Computed values

crystal  functional  remark  thermochemical threshold at 0 K [eV]
dissociative electron attachment to gas-phase BH(NH2)2 yielding H⁻ and B(NH2)2  B2GP-PLYP-D3(BJ)//ωB97X-D3(BJ)  not checked against measurements  3.99
gas-phase electron–GaH2F collision process yielding the GaHF⁺ fragment ion, a neutral H atom and 2 free electrons  B2GP-PLYP-D3(BJ)//ωB97X-D3(BJ)  not checked against measurements  11.18
dissociative electron attachment to gas-phase IrF2Cl2 yielding Cl⁻ and IrF2Cl  PBE0-D3(BJ)//ωB97X-D3(BJ)  not checked against measurements  -0.85
gas-phase dissociative electron attachment e⁻ + AsH2(NMe2) → AsH(NMe2) + H⁻  CCSD(T)//ωB97X-D3(BJ)  not checked against measurements  2.15